DFT results

formula & symmetry & theory & result \\
\hline
AlMgZr$_{2}$ & P4/mmm, no. 123 & r²SCAN & real part of the dielectric function at 633 nm -1.3; imaginary part of the dielectric function at 633 nm 20 \\
C$_{2}$OsU$_{2}$ & I4/mmm, no. 139 & r²SCAN & interband ε$_{2}$ at 3 eV 17; interband ε$_{2}$ at 5 eV 8.4 \\
FeNiRhCu & F-43m & r²SCAN & relative change in magnetic moment per unit volumetric strain, (dM/M)/(dV/V) 0.40; bulk modulus under hydrostatic loading 204 GPa \\
InMgZnZr & Pmmm, no. 47 & r²SCAN & density of states at the Fermi level 0.35 per eV per atom \\
Mg2Ni3Sb & R-3m & r²SCAN & N(E$_{F}$) including spin-orbit coupling 0.54 per eV per atom \\
AlMgSr$_{2}$ & P4/mmm, no. 123 & r²SCAN & CIE 1976 lightness 82; CIELAB a* -1; CIELAB b* (+ yellow, − blue) 2; C*$_{ab}$ 3 \\
CsGeH$_{3}$ & Pnma, no. 62 & HSE06 & theoretical band gap E$_{g}$ 3.41 eV \\
Y7PBr12 & R-3 & HSE06 & theoretical band gap E$_{g}$ 0.25 eV \\